compound & space group & case & functional & remark & result \\
\hline
ZnSc$_3$C & Pm$\bar{3}$m & - & DFT-PBEsol & without LO-TO splitting & highest phonon wavenumber at q = 0 (without LO–TO splitting) 409 cm-1 \\
GaTiSc$_2$ & P4/mmm & - & DFT-PBEsol & - & frequency of the lowest Γ-point optical mode (negative values denote imaginary frequencies) 149.6 cm-1 \\
SrSn2 & Pnma & - & AM05 & doubtful: it includes the strain energy of another functional's geometry & E$_{form}$ -0.5 eV per atom \\
PbBeN$_2$ & I$\bar{4}$2d & - & DFT-PBEsol & - & E$_{form}$ 0.1 eV per atom \\
Pt$_2$IrMo$_3$ & P4/mmm & - & DFT-HSE06 & - & calculated energy band gap 0.0 eV \\
NiPtPd8Bi2 & C2/m & at 6 GPa & r2SCAN+SOC & - & cell volume per atom 16 Å3/atom \\
Nb$_3$S$_2$ & I4/mmm & - & rVV10 & - & E$_{form}$ -0.8 eV per atom \\
AuPt$_2$Hf & I4/mmm & biaxially strained by +0.5% in the (001) plane & PET-MAD-S 1.6 (machine-learned potential) & - & frequency of the lowest Γ-point optical mode (negative values denote imaginary frequencies) 109.2 cm-1 \\
HfBa$_6$O$_8$ & Fm$\bar{3}$m & - & DFT-PBEsol & - & E$_{form}$ -2.8 eV per atom \\
ZrSSe & P6$_3$mc & - & HSE06+D3(BJ) & without LO-TO splitting & highest phonon wavenumber at q = 0 (without LO–TO splitting) 345 cm-1 \\
PtV$_5$ & Cmmm & - & MVS & - & DOS within ~0.2 eV of E$_F$ 0.639 states/eV per atom \\
Cd$_2$YAsO$_6$ & R3 & - & DFT-HSE06 & - & calculated smallest valence-to-conduction band gap at the same k-point 3.538 eV \\